DFT-r2SCAN predicts that t-phase HfO$_2$ (space group P42/nmc) with 12.5 cation% Gd and 12.5 cation% Nb (stress-free, one quasi-random Hf24Gd4Nb4O64 cell) (remark: not checked against measurements) has a shortest pseudocubic lattice parameter of 5.108 Å, a median of the three pseudocubic lattice parameters of 5.122 Å and a max(a$_{pc}$, b$_{pc}$, c$_{pc}$) of 5.211 Å. CCSD(T) with measured sublimation enthalpies gives the reaction Ru(PF3)5(g) + 15/2 CH3OH(g) → Ru(s) + 15/2 CO(g) + 5 PH3(g) + 15 HF(g) a reaction enthalpy ΔH at T = 298 K of 16.17 eV. transition-state theory on r2SCAN+rVV10 gives the reaction [C2H5O]* + Ru(EtCp)2 → EtCp* + [C2H5O]Ru(EtCp) (Ru(EtCp)2 = bis(ethylcyclopentadienyl)ruthenium) at a full inhibitor layer of ethanol (bound by EtOH → C2H5O* + ½ H2; 6.7 per nm²), less one molecule per cell, on pristine TiN(100) (1.78 nm² cell, gas at 10 Pa) (remark: not checked against measurements; a lower path may exist; from a constrained structure, not a true saddle; its electronic state is in doubt; the final products' energy is unknown; with estimated vibrations) a log10 of the net turnover frequency in s⁻¹ at 150 °C, neglecting competing reactions of -61.6, a log10 of the net turnover frequency in s⁻¹ at 250 °C, neglecting competing reactions of -50.0 and a log10 of the net turnover frequency in s⁻¹ at 350 °C, neglecting competing reactions of -42.1. r2SCAN+rVV10 with HSE06 band edges gives B on the Sb site (BSb) in orthorhombic Sb$_2$Se$_3$ (on the 4c site with 6 Se neighbours at a mean 2.95 Å, in the growth that favours it most, with chemical potentials relative to the elements of -0.44 eV for B and -0.67 eV for Sb) (remark: a lower state may be missing; not checked against measurements) an E$_{form}$ at the VBM (q = -1) of 2.54 eV and an E$_{form}$ at the VBM (q = -2) of 3.39 eV. ωB97M-V//ωB97X-D3(BJ) predicts that Cl⁻ formation from gaseous CuCl(OH) by electron-induced ion-pair dissociation, leaving Cu(OH)⁺ (remark: not checked against measurements) has a thermodynamic energy threshold E$_{thr}$ at 0 K of 8.73 eV. r2SCAN-D4//ωB97X-D3(BJ) predicts that the NF2 + H channel of gas-phase NHF2 dissociation (remark: not checked against measurements) has a 0 K bond dissociation energy of 2.85 eV. RPBE//rev-vdW-DF2 predicts that the reaction RuH(PF3)4* → Ru(PF3)4* + H* on Ru/Si-terminated CsCl-type RuSi(110) (remark: only an estimate, as no saddle converged) has an E$_{TS}$ − E$_{IS}$, with the adsorbed reactant as initial state of 0.83 eV. r2SCAN+rVV10 predicts that the fluorinated (110) surface of rutile SnO$_2$ bearing 4.7 terminal and 4.7 bridging F atoms per nm², following uptake of 3.1 HF molecules per nm² (1.29 nm² cell) (remark: a rebuilt layer, which a real surface needn't reach; sensitive to the slab's thickness) has a ⟨q$_{Bader}$⟩ before modification, surface F sites taking up 1 added H of -0.70 e and a mean QTAIM (Bader) atomic charge of surface F in the modified surface, 1 added H attached of -0.73 e.